Calculated properties

RPBE gives cubic TaC (No. 225) (fully relaxed (001)[110] shear deformation) (remark: not checked against measurements; in r2SCAN an instability sets in before the peak) an engineering shear strain at the peak stress of 25.7 %.
ωB97M-V/SMD//B3LYP-D4 predicts that the intermediate in the aqueous oxidation of the Si-Sb bond of SiF3-SbH2 (a cluster model of antimony-doped silicon) by peracetic acid (3 further explicit waters, etchant at 1 mol/L, multistep oxidation; at this point: adduct) has a Si-Sb Wiberg bond order (bond to the leaving group) of 0.86, an intrinsic atomic orbital charge on the central Si of 1.64 e, an intrinsic atomic orbital charge on the leaving Sb of 0.11 e and a Si-O Wiberg bond order (new bond) of 0.51.
DFT-r2SCAN gives Ta on Mg's site in MgAl2O4 spinel (Fd-3m) a distance from the Ta atom to its nearest neighbour, O (charge +2) of 1.93 Å, a displacement of the Ta atom from the lattice site (charge +2) of 0.01 Å, a distance from the Ta atom to its nearest neighbour, O (charge +1) of 2.02 Å, a displacement of the Ta atom from the lattice site (charge +1) of 0.01 Å, a distance from the Ta atom to its nearest neighbour, O (charge 0) of 1.99 Å and a displacement of the Ta atom from the lattice site (charge 0) of 0.37 Å.
HSE06 ΔSCF on r2SCAN+rVV10 geometries gives an O atom (bonded to C, and to Si of the surface; accepting an H bond from O) of intact adsorbed MeCHO on amorphous Si2N2O surface bearing 1.7 NH2, 3.4 OH and 3.4 NH nm⁻² (coverage 0.85 × 10¹⁴ cm⁻²) (remark: not checked against measurements; one small patch, and a learned potential made the glass; the surface is metastable, as it has a lower form; at best metastable, as a reacted form is lower) a core-level O 1s binding-energy shift (relative to O bonded to C in gaseous MeCHO) of -1.45 eV.
PBEsol on r2SCAN geometries predicts that vacancy-mediated migration of lithium in trigonal Nb2N (No. 162) (on the Nb sublattice, in a pair with one Nb vacancy) (remark: the same calculation in r2SCAN missed its lab check) has an activation energy of diffusion at a fixed vacancy concentration of 2.82 eV.
r2SCAN+rVV10 on r2SCAN geometries gives Rh interstitial in a-Y2Si2O7 (defect charge +3, E_F at mid-gap, mean over cells (lowest-energy site in each)) (remark: not checked against measurements; a learned potential made the glass) a solution energy (against bulk Rh) of 4.31 eV and a solution energy (against a free Rh atom) of -1.48 eV.
r2SCAN on r2SCAN+rVV10 geometries gives an F atom (in ClF2; bonded to Cl) of reacted ClF3 (split into ClF2 (on O and Zn) and F (on Zn)) on pristine wurtzite ZnO(10-10) (coverage 0.75 × 10¹⁴ cm⁻²) (remark: other products may be lower) a Bader charge of F (ground state) of -0.50 e.
rev-vdW-DF2 gives the surface reaction CCO(ads) → CO(ads) + C(ads) on oxygen-covered Mo(321) (18.9 O atoms/nm²) (in-plane cell area 1.11 nm²) (remark: this method missed its lab check on clean surfaces' barriers; the surface itself rearranges; the layer rearranges into a lower form than its reference; an adsorbed state may be short-lived; the layer has a lower arrangement that the search missed; counts from the reactant's rearranged layer; may include a further rebuilding of the surface) an activation barrier from the adsorbed reactant of 1.70 eV.
r2SCAN on HSE06 geometries predicts that gallium incorporated on the magnesium sublattice adjacent to nitrogen incorporated on the oxygen sublattice in B1 MgO (charge -1, spin 1/2, about C4v symmetry, nucleus: N with 1 Ga at 1.90 Å and 5 Mg at 2.08 to 2.10 Å, part of the defect, 1.9 Å from the atom with the most spin) (remark: this charge is never the stable one; in a test radical the isotropic part was over 25% off the all-electron value) has an isotropic ¹⁴N hyperfine coupling a of 27.6 MHz and an axial ¹⁴N hyperfine coupling b (A∥ = a + 2b) of 3.57 MHz.
r2SCAN on HSE06 geometries gives lutetium incorporated on the hafnium sublattice adjacent to copper at an interstitial site in monoclinic HfO2 (charge -1, spin 1/2, about C1 symmetry, nucleus: Hf with 7 O at 2.03 to 2.28 Å, 4.31 Å from the atom with the most spin) (remark: this charge is never the stable one) a net spin on the atom (in its Voronoi cell) of 0.021 electrons.
DFT-HSE06 gives interstitial O near the interfaces of SiO2 on 4H-SiC(0001) and (000-1) (depth 3.9 Å in the amorphous SiO2 from interface 2 with the C-face (000-1) 4H-SiC, bonds to 2 Si when charged 0, to 2 Si when charged -2) (remark: one site in one model; shallow levels aren't counted; includes a wider rearrangement of the stack; its rebonding leaves an atom further out short of a bond; the defect moves or rebonds away from this site; its depth differs with its charge) a stable charge with the Fermi level at the VBM of 4H-SiC of 0.00 e and a stable charge with the Fermi level at the CBM of 4H-SiC of -2 e.
transition-state theory on r2SCAN+rVV10 gives a single In adatom on clean AlN(10-10) (remark: this method missed its lab check on barriers) a rate per path of hopping in the easiest direction (25 °C) of 1.8e+10 s⁻¹ and a rate per path of hopping in the easiest direction (100 °C) of 4.5e+10 s⁻¹.
DFT-r2SCAN predicts that an O atom (bonded to 1 In, 1 Ga and 1 Zn; 3.25 Å from the defect) at an O vacancy holding one H (charge +1; as H on metal; the missing O was bonded to 2 In, 1 Ga and 1 Zn; nearest metals Ga at 1.6 Å, Zn at 2.1 Å, In at 2.4 Å, In at 2.5 Å and Ga at 3.2 Å) in In-Ga-Zn oxide (amorphous, 4:1:1 metal atomic ratio) (remark: such values missed their lab check; a learned potential made the glass) has a quadrupole coupling C_Q of ¹⁷O of 5.18 MHz and a field-gradient asymmetry η of 0.51.
DFT-PBEsol gives perovskite BaTiO3 with 1 Zn for Ti and 2 Ta for Ti in 8 formula units (lowest arrangement found, stress-free, space group Cm, pseudocubic axes a ≤ b ≤ c, single domain at 0 K and fixed strain) (remark: the same calculation in r2SCAN+rVV10 missed its lab check; the cell is polar, so this may be a frozen ferroelectric's response) a lowest principal static permittivity of 54.0, a middle principal static permittivity of 74.3 and a highest principal static permittivity of 77.6.
RPBE//rev-vdW-DF2 gives the reaction Si2H6* → 2 SiH3* on Co/Si-terminated CoSi(100) precovered with 4.3 PF3 per nm² (1.17 nm² cell) (remark: not checked against measurements) a reaction energy (each species adsorbed separately) of -0.21 eV.
DD-PBE0 on HSE06 geometries predicts that manganese incorporated on the gallium sublattice in zinc-blende GaAs (No. 216) (charge 0, spin 2, about C3v symmetry, nucleus: As with 3 Ga at 2.43 to 2.44 Å and 1 Mn at 2.52 Å, 2.52 Å from the atom with the most spin) has a quadrupole coupling eQVzz/h of ⁷⁵As of -25.3 MHz and a net spin on the atom (in its Voronoi cell) of -0.092 electrons.